Compound	Space group	Method	Remark	Formation energy per atom [eV per atom]
orthorhombic Cd4N2Se	Cmcm	LDA	doubtful: it includes the strain energy of another functional's geometry	0.1
rhombohedral Fe2NiB3	R32	LDA	doubtful: it includes the strain energy of another functional's geometry	-0.2
orthorhombic MgZnIn4O8	Amm2	PBEsol	-	-1.7
tetragonal Al4SnSiSe2	I-4	PET-OMat-S (machine-learned potential)	-	-0.3
monoclinic Ru4Co2NiAl7	C2/m	PET-OMat-S (machine-learned potential)	-	-0.7
trigonal Sr3Ta2TiO9	P-3m1	r²SCAN	-	-3.3
trigonal TiSi3NbC5	P3m1	GAM	-	0.2
trigonal VTaSiC3	P3m1	RPA@r2SCAN	-	0.1
rhombohedral Ti4Ir3	R-3	HSE06	doubtful: it includes the strain energy of another functional's geometry	-0.9
C2N2Te3	Pnma	r2SCAN+D4	doubtful: it includes the strain energy of another functional's geometry	0.5
tetragonal Ba2Ni3PtP8	P-4m2	HSE06	doubtful: it includes the strain energy of another functional's geometry	-0.7
Ag3InAl2Se6	I-4	r²SCAN	-	-0.7
hexagonal NbCo3Ge2	P6_3/mmc	SOGGA	-	-0.4
Ba4Mg3Al	P4/mmm	HSE06	-	-0.1
tetragonal Ba2Zr2N5	P4/mmm	r²SCAN	-	-1.0
trigonal MoCr3Al2C2	P3m1	r2SCAN+rVV10	-	-0.1